Computed values

## w-aluminum nitride, nearest-neighbor Zr<sub>Al</sub>–Ge<sub>Al</sub> pair, charge -1, spin 1/2, about Cs symmetry, nucleus: Al with 4 N at 1.85 to 1.90 Å, 3.34 Å from the atom with the most spin, mean of 2 alike
DD-PBE0 on HSE06 geometries results
²⁷Al C<sub>Q</sub>: -2.37 MHz
Voronoi spin population of the atom: 0.007 electrons